DFT (PBEsol) run on TiHfCN in P4/mmm, (110) surface, 4.4 Å film finished: surface energy γ = 1.86 J/m2
r2SCAN meta-GGA run on LaOH (110) surface in #216, film thickness 7.9 Å finished: surface energy γ = 0.80 J/m2
HSE12s run on Pt2Ni5Ga2 in C2/m, (100) surface, 10.5 Å film (remark: doubtful: it includes the strain energy of another functional's geometry) finished: surface energy γ = 2.01 J/m2
HISS run on NiCuAl2 (110) surface in #225, film thickness 10.3 Å (remark: doubtful: it includes the strain energy of another functional's geometry) finished: surface energy γ = 1.52 J/m2
HISS run on ordered Mg0.8Zn0.2In (101) surface in #123, film thickness 12.6 Å (remark: doubtful: it includes the strain energy of another functional's geometry) finished: surface energy γ = 0.65 J/m2
GAM run on Y3Cu4Si2 (001) surface in #12, film thickness 23.0 Å (remark: doubtful: it includes the strain energy of another functional's geometry) finished: surface energy γ = 0.69 J/m2
r2SCAN meta-GGA run on MnNiF6 in R-3, (11-20) surface, 4.9 Å film finished: surface energy γ = 1.09 J/m2
r2SCAN meta-GGA run on Al2BP2As (100) surface in #119, film thickness 5.5 Å finished: surface energy γ = 1.00 J/m2
PET-OMAD-S (machine-learned potential) run on Pt3Cu4 (001) surface in #12, film thickness 12.2 Å finished: surface energy γ = 2.14 J/m2
DFT-LDA run on Zr4NiGa (100) surface in #97, film thickness 13.3 Å (remark: doubtful: it includes the strain energy of another functional's geometry) finished: surface energy γ = 2.09 J/m2
DFT (PBEsol) run on Rb2NbO3F (100) surface in #107, film thickness 4.0 Å finished: surface energy γ = 0.44 J/m2
DFT-LDA run on Nb2Mo in I4/mmm, (001) surface, 19.4 Å film (remark: doubtful: it includes the strain energy of another functional's geometry) finished: surface energy γ = 3.00 J/m2
PET-MAD-S 1.6 (machine-learned potential) run on Y3PtPd2Sn3 in P-62m, (10-10) surface, 19.3 Å film finished: surface energy γ = 1.32 J/m2
DFT (PBEsol) run on Y2ScAu2 (100) surface in #127, film thickness 11.9 Å finished: surface energy γ = 1.40 J/m2
vdW-DF3-opt2 run on BaCaGa (101) surface in #129, film thickness 12.9 Å (remark: doubtful: it includes the strain energy of another functional's geometry) finished: surface energy γ = 0.59 J/m2
HISS run on Mn2Ni4Zn3 (001) surface in #12, film thickness 7.4 Å (remark: doubtful: it includes the strain energy of another functional's geometry) finished: surface energy γ = 1.57 J/m2